Simulation summary

compound, symmetry, case, theory, surface energy [J/m2]
Ra3Lu4O9, R-3, (01-15) surface, r²SCAN, 1.17
MgNiAs₂O₇(102) surface, P2₁/c, -, r2SCAN+U, 0.93